Computed values

rs-GaN doped with 6.25 cat.% Zn and compensated by V_N on 2.08% of the N sites, stress-free, Ga45Zn3N47 SQS supercell, one configuration by r²SCAN+rVV10 => volume per cation 18.82 Å3
orthorhombic antipolar ZrO2 (space group No. 61, Pbca) containing yttrium on 6.25% and tantalum on 6.25% of its cation sites, film constrained in plane to the (001) net of the polar phase, biaxially strained by 0%, own lowest-energy orientation, alloy modeled by one Zr28Y2Ta2O64 SQS by r²SCAN+rVV10 => volume per cation 33.70 Å3, mean in-plane stress (tensile positive) -0.4 GPa
polar orthorhombic (Pca21) HfO2 with Ba on 3.12% of the cation sites and compensating vacancies on 1.56% of the O sites, (111) film at -1% biaxial strain, one quasi-random Hf31BaO63 cell, uniform polarization reversal with the polar and spacer layers swapping roles by r²SCAN+rVV10 (remark: the band's highest image may be no saddle) => V_TS per cation 34.02 Å3, calculated band-gap energy (at the transition state) 4.64 eV
polar Pca2₁ phase of Hf0.5Zr0.5O2 with 6.25 cat.% Sm and compensating vacancies on 1.56% of O sites, stress-free, Hf15Zr15Sm2O63 SQS supercell, one configuration by r²SCAN+rVV10 => volume per cation 34.00 Å3, avg. polar displacement of anions vs. ideal fluorite lattice sites 0.275 Å
layered hexagonal (held flat) AlN, clamped to the wurtzite phase's (0001) plane at +2% biaxial strain by r²SCAN+rVV10 => volume per cation 18.62 Å3, c/a axial ratio 1.356, mean in-plane stress (tensile positive) -21.2 GPa
wurtzite GaN alloyed with Lu at 16.7% of the cation sites, zero stress, one Ga40Lu8N48 SQS supercell, best unconstrained minimum-energy path found for switching 48 f.u. by r²SCAN+rVV10 => V_TS per cation 24.63 Å3, c/a (TS) 1.606, calculated band-gap energy (at the transition state) 2.14 eV
polar orthorhombic (Pca21) HfO2 with Sn on 25% of the cation sites, stress-free, one quasi-random Hf24Sn8O64 cell, uniform polarization reversal with the polar and spacer layers swapping roles by r²SCAN+rVV10 => V_TS per cation 34.57 Å3, calculated band-gap energy (at the transition state) 4.20 eV
zinc blende AlN doped with 16.7% In on the cation sites, stress-free, Al40In8N48 SQS supercell, one configuration by r²SCAN+rVV10 => volume per cation 22.24 Å3
layered hexagonal (held flat) AlN with Lu on 16.7% of the cation sites, clamped to the wurtzite phase's (0001) plane at +3% biaxial strain, one quasi-random Al40Lu8N48 cell by r²SCAN+rVV10 => volume per cation 20.84 Å3, c/a axial ratio 1.335, mean in-plane stress (tensile positive) -10.9 GPa
polar orthorhombic (Pca21) Hf0.5Zr0.5O2 with Ca on 3.12% of the cation sites and compensating vacancies on 1.56% of the O sites, (111) film at +2% biaxial strain, one quasi-random Zr16Hf15CaO63 cell, uniform polarization reversal with oxygen crossing the cation planes, through Pbcm by r²SCAN+rVV10 => V_TS per cation 33.88 Å3, calculated band-gap energy (at the transition state) 3.94 eV
layered hexagonal (held flat) Al0.67Sc0.33N with Be on 4.17% of the cation sites and O on 4.17% of the anion sites, stress-free, one quasi-random Al30Sc16Be2N46O2 cell by r²SCAN+rVV10 => volume per cation 21.69 Å3, c/a axial ratio 1.256
polar Pca2₁ phase of Hf0.5Zr0.5O2 with 3.12 cat.% Sr and compensating vacancies on 1.56% of O sites, (001) film, +2% biaxial strain, one Zr16Hf15SrO63 SQS by r²SCAN+rVV10 => volume per cation 34.73 Å3, avg. polar displacement of anions vs. ideal fluorite lattice sites 0.257 Å, mean in-plane stress (tensile positive) 8.0 GPa
polar orthorhombic (Pca21) HfO2 with La on 6.25% of the cation sites and compensating vacancies on 1.56% of the O sites, (111) film at -3% biaxial strain, one quasi-random Hf30La2O63 cell by r²SCAN+rVV10 => volume per cation 32.83 Å3, avg. polar displacement of anions vs. ideal fluorite lattice sites 0.278 Å, mean in-plane stress (tensile positive) -12.2 GPa
P42/nmc-phase ZrO2 with 12.5% Gd and 6.25% Ge cation substitution, compensated by vacancies on 3.12% of the O sites, stress-free, Zr26Gd4Ge2O62 SQS supercell, one configuration by r²SCAN+rVV10 => volume per cation 34.03 Å3
wurtzite GaN with Ca on 12.5% of the cation sites and Hf on 12.5% of the cation sites, stress-free, one quasi-random Ga36Ca6Hf6N48 cell, lowest unconstrained path found for polarization reversal in 48 formula units by r²SCAN+rVV10 => V_TS per cation 25.27 Å3, c/a (TS) 1.600, calculated band-gap energy (at the transition state) 1.58 eV
zinc blende AlN with Lu on 4.17% of the cation sites, stress-free, one quasi-random Al46Lu2N48 cell by r²SCAN+rVV10 => volume per cation 21.24 Å3